## regular Si atom (as a self-trapping site) near the interface of HfO2/SiO2 on Si0.75Ge0.25(001) strained to Si, 2.4 Å into the amorphous SiO2 from interface 4, the lower (001) face of Si0.75Ge0.25 against SiO2, at a site bonded to 4 O, Fermi level at the VBM of Si0.75Ge0.25
r2SCAN results
remark: one site in one model; not checked against measurements
formation energy from the neutral site as built, charge 0: 0.00 eV

## regular O atom (as a self-trapping site) near the interface of amorphous HfO2 on amorphous SiO2, 1.1 Å into the amorphous HfO2 from interface 1, at a site bonded to 2 Hf, Fermi level at the VBM of amorphous HfO2
r2SCAN results
remark: one site in one model; not checked against measurements
formation energy from the neutral site as built, charge 0: 0.00 eV